Simulation summary

alpha-Al2O3 (R-3c), Ca on Al's site next to Ge on Al's site, charge -1, spin 1/2, about C3 symmetry, nucleus: O with 4 Al at 1.82 to 2.00 Å, 4.23 Å from the atom with the most spin, mean of 3 alike by r²SCAN on HSE06 geometries (remark: this charge is never the stable one) => ¹⁷O CQ 2.06 MHz, Voronoi spin population of the atom 0.005 electrons